DFT results

## atomic Cl adsorbed on Si-terminated CoSi2(111) precovered with 4.0 (Cp) per nm², 1.49 nm² cell
rev-vdW-DF2 results
remark: this method missed its lab check on clean surfaces; the surface itself rearranges; the layer rearranges into a lower form than its reference
E<sub>ads</sub> (negative if bound): -3.37 eV

## EtSH adsorbed on bare β-Si3N4(10-10), coverage 0.76 × 10¹⁴ cm⁻², molecular state
r2SCAN+rVV10 results
remark: not checked against measurements
adsorption energy E<sub>ads</sub> (negative = exothermic): -1.83 eV

## WBr5 adsorbed on Si-terminated tetragonal WSi2(112) precovered with 3.2 N(CH3)2 per nm², periodic surface cell of 1.24 square nanometres
optB88-vdW//rev-vdW-DF2 results
remark: the same calculation in rev-vdW-DF2 missed its lab check on clean surfaces
E<sub>ads</sub> (negative if bound): -1.72 eV
change in adsorbate binding energy from the clean surface (positive = weakened, negative = strengthened): 1.67 eV

## Al(CH<sub>3</sub>)<sub>3</sub> adsorbate on the Mo(110) slab with a pre-existing adlayer of 2.3 Cp rings/nm², 1.75 nm² surface supercell
r2SCAN+rVV10//rev-vdW-DF2 results
remark: the same calculation in rev-vdW-DF2 missed its lab check on clean surfaces; an adsorbed state may be short-lived; it may split as it lands
E<sub>ads</sub> (negative if bound): -1.91 eV

## Zn(C<sub>2</sub>H<sub>5</sub>)<sub>2</sub>(ads) on Zn-precovered Ru(0001) with an Zn areal density of 15.7 × 10^14 cm⁻², 1.02 nm² surface supercell
optB88-vdW//rev-vdW-DF2 results
remark: the same calculation in rev-vdW-DF2 missed its lab check on clean surfaces
E<sub>ads</sub> (negative if bound): -0.59 eV

## cyclo[CH<sub>2</sub>CH<sub>2</sub>CH<sub>2</sub>CH<sub>2</sub>CH<sub>2</sub>CH<sub>2</sub>CHCH](ads) on Ir(100)
RPBE//rev-vdW-DF2 results
remark: the same calculation in rev-vdW-DF2 missed its lab check
E<sub>ads</sub> (negative if bound): -0.61 eV
formation energy referenced to gas-phase CH<sub>4</sub> and H<sub>2</sub>: 7.46 eV

## SiHCl<sub>3</sub> adsorbed on the silicon-terminated (112) face of tetragonal MoSi<sub>2</sub> already covered with 8.1 chlorine atoms per square nanometer, 1.24 nm² surface supercell
rev-vdW-DF2 results
remark: this method missed its lab check on clean surfaces; the surface itself rearranges; the layer has a lower arrangement that the search missed; may include a further rebuilding of the surface
E<sub>ads</sub> (negative if bound): -0.39 eV
change in adsorbate binding energy from the clean surface (positive = weakened, negative = strengthened): 0.00 eV

## MoOBr adsorbed on the Si-terminated Mo<sub>5</sub>Si<sub>3</sub>(110) surface
optB88-vdW//rev-vdW-DF2 results
remark: the same calculation in rev-vdW-DF2 missed its lab check
E<sub>ads</sub> (negative if bound): -5.01 eV
formation energy taking Mo(s), HBr(g), H<sub>2</sub>O(g) and H<sub>2</sub>(g) as the reference states: -1.90 eV

## Ta(NMe2)5 adsorbed on fluorinated anatase TiO2(101), with 5.2 terminal F and 5.2 bridging F per nm², coverage 0.86 × 10¹⁴ cm⁻², molecular state
rev-vdW-DF2//r2SCAN+rVV10 results
remark: not checked against measurements; the gap nearly closes, so it's sensitive to the cell and method
adsorption energy E<sub>ads</sub> (negative = exothermic): -1.44 eV

## Cu(iPr-amd) adsorbed on Al-terminated θ-CuAl2(001) precovered with 16.4 H per nm², 1.83 nm² cell, iPr-amd: N,N'-diisopropylacetamidinate
RPBE//rev-vdW-DF2 results
remark: the same calculation in rev-vdW-DF2 missed its lab check on clean surfaces; the surface itself rearranges; the layer rearranges into a higher form than its reference, and a lower one may exist; may include a further rebuilding of the surface
E<sub>ads</sub> (negative if bound): -2.35 eV
change in adsorbate binding energy from the clean surface (positive = weakened, negative = strengthened): 0.52 eV

## O<sub>3</sub>_ads on rhodium (100)
r2SCAN+rVV10//rev-vdW-DF2 results
remark: the same calculation in rev-vdW-DF2 missed its lab check; a stray imaginary mode, so a lower structure may lie near; some starts fell apart, so it may be short-lived
E<sub>ads</sub> (negative if bound): -3.60 eV
formation energy referenced to gas-phase H<sub>2</sub>O and H<sub>2</sub>: 5.66 eV

## H<sub>2</sub>O<sub>2</sub> on the chlorinated monoclinic HfO<sub>2</sub> (-111) surface (Cl: 2.3 terminal, 6.9 bridging per nm²), coverage 0.76 × 10¹⁴ cm⁻², molecular state
RPBE-D3//r2SCAN+rVV10 results
remark: not checked against measurements
adsorption energy E<sub>ads</sub> (negative = exothermic): -0.27 eV